r2SCAN meta-GGA predicts that monoclinic CaIrZnGa in C2/m has a bare conduction-electron plasma energy Ep of 3.63 eV, a lowest bare plasma energy over all polarisations of 2.38 eV, a first (lowest) plasmon energy of 14.19 eV, a Q_LSP (−ε′/ε″) at 633 nm of 0.18, a solar absorptivity of the opaque material of 44 % and a T_lum (film thickness 10 nm) of 30 %. r2SCAN meta-GGA predicts that tetragonal Cu₅ZnGa₂ in P4/mmm has a bare conduction-electron plasma energy Ep of 8.78 eV, a first (lowest) plasmon energy of 14.29 eV, a Q_LSP (−ε′/ε″) at 633 nm of 0.37, a solar absorptivity of the opaque material of 25 %, a T_lum (film thickness 10 nm) of 34 % and a hyperbolic bandwidth of 0.00 eV. r2SCAN meta-GGA predicts that monoclinic CuAg₃ in C2/m has a bare conduction-electron plasma energy Ep of 8.54 eV, a lowest bare plasma energy over all polarisations of 8.39 eV, a Q_LSP (−ε′/ε″) at 633 nm of 7.0, a solar absorptivity of the opaque material of 13 %, a T_lum (film thickness 10 nm) of 56 % and a hyperbolic bandwidth of 0.00 eV. r2SCAN meta-GGA gives MnFeRuGe in F-43m a bare conduction-electron plasma energy Ep of 3.25 eV, a first (lowest) plasmon energy of 20.86 eV, a solar absorptivity of the opaque material of 45 %, a T_lum (film thickness 10 nm) of 22 % and a ⟨ε2^inter⟩ (800–2500 nm) of 35.